Calculated properties

According to r2SCAN meta-GGA, a (201) slab of triclinic Pd4Cu5Si (palladium copper silicide) in P-1, No. 2 has a specific surface energy of 1.5 J/m2.

At the DFT-LDA level, monoclinic Zr15GaSi16 (zirconium gallium silicide) in C2, No. 5 shows a mean atomic volume of 17 Å³/atom.

According to r2SCAN+rVV10, the neutral Va_{Ag} defect in monoclinic Ag2HgSnTeS3 in Cm, No. 8 has a M_tot(with vacancy) − M_tot(pristine) of 0.00 Bohr magnetons.

According to r2SCAN+rVV10, orthorhombic potassium niobate in Amm2, No. 38 has a net magnetic moment μ of 0.0 μB per atom.

According to r2SCAN meta-GGA, a (21-31) slab of rhombohedral Ba12PtAu6 intermetallic in R-3, No. 148 has an E_vac − EF of 2.3 eV.

According to r2SCAN meta-GGA, triclinic Cs8Mg4(TeO4)(SeO4)7·24H2O in P1, No. 1 has a mean atomic volume of 12 Å³/atom.

According to r2SCAN meta-GGA, the (201) surface of LiAg5Cd4 in P-1 has an E_vac − EF of 4.3 eV.

According to HSE06 hybrid DFT, monoclinic dysprosia in C2/m, No. 12 (remark: 4f levels left out) has a theoretical bandgap energy of 5.6 eV. Experiment gives Dy2O3 (Ia-3) a band gap of 4.9 eV.